According to a collision-limit estimate on ωB97M-V//PBE0-D3(BJ), the gas-phase reaction La(vinyl)3 → La(vinyl)2 + vinyl (remark: not checked against measurements) has an upper bound on log10(k∞/s⁻¹) at 200 °C of -18.9, an upper bound on log10(k∞/s⁻¹) at 300 °C of -12.4 and an upper bound on log10(k∞/s⁻¹) at 400 °C of -7.8.

At the a collision-limit estimate on ωB97M-V//PBE0-D3(BJ) level, the gas-phase reaction VOCl3 → VOCl2 + Cl (remark: not checked against measurements) shows an upper bound on log10(k∞/s⁻¹) at 200 °C of -14.9, an upper bound on log10(k∞/s⁻¹) at 300 °C of -9.3 and an upper bound on log10(k∞/s⁻¹) at 400 °C of -5.4.

At the a collision-limit estimate on r2SCAN-D4//PBE0-D3(BJ) level, the gas-phase reaction ScCp2(NEt2) → ScCp2 + NEt2 (remark: not checked against measurements) shows an upper bound on log10(k∞/s⁻¹) at 200 °C of -10.7, an upper bound on log10(k∞/s⁻¹) at 300 °C of -5.2 and an upper bound on log10(k∞/s⁻¹) at 400 °C of -1.4.

At the a collision-limit estimate on ωB97M(2)//PBE0-D3(BJ) level, the gas-phase reaction MnCl3 → MnCl2 + Cl (remark: not checked against measurements) shows an upper bound on log10(k∞/s⁻¹) at 200 °C of -3.5, an upper bound on log10(k∞/s⁻¹) at 300 °C of -0.2 and an upper bound on log10(k∞/s⁻¹) at 400 °C of 2.1.

According to a collision-limit estimate on r2SCAN-D4//PBE0-D3(BJ), the gas-phase reaction MnI3 → MnI2 + I (remark: not checked against measurements) has an upper bound on log10(k∞/s⁻¹) at 200 °C of 3.6, an upper bound on log10(k∞/s⁻¹) at 300 °C of 5.6 and an upper bound on log10(k∞/s⁻¹) at 400 °C of 7.0.

According to a collision-limit estimate on ωB97M(2)//PBE0-D3(BJ), the gas-phase reaction Si(NMe2)3(O2CH) → Si(NMe2)3 + O2CH (remark: not checked against measurements) has an upper bound on log10(k∞/s⁻¹) at 200 °C of -38.8, an upper bound on log10(k∞/s⁻¹) at 300 °C of -28.6 and an upper bound on log10(k∞/s⁻¹) at 400 °C of -21.3.

According to a collision-limit estimate on ωB97M-V//PBE0-D3(BJ), the gas-phase reaction W(CO)5(PMe3) → W(CO)4(PMe3) + CO (remark: not checked against measurements) has an upper bound on log10(k∞/s⁻¹) at 200 °C of -2.8, an upper bound on log10(k∞/s⁻¹) at 300 °C of 0.8 and an upper bound on log10(k∞/s⁻¹) at 400 °C of 3.4.

According to a collision-limit estimate on ωB97M(2)//PBE0-D3(BJ), the gas-phase reaction ZnCl2(OMe2) → ZnCl2 + Me2O (remark: not checked against measurements) has an upper bound on log10(k∞/s⁻¹) at 200 °C of 9.0, an upper bound on log10(k∞/s⁻¹) at 300 °C of 10.4 and an upper bound on log10(k∞/s⁻¹) at 400 °C of 11.3.